Computed values

Calculations on Sr2LiAg3Al2Se8 in No. 3 with PBEsol yield an average distance from Ag to its 5 nearest neighbors of 2.804 Å and an average distance from Li to its 5 nearest neighbors of 2.819 Å.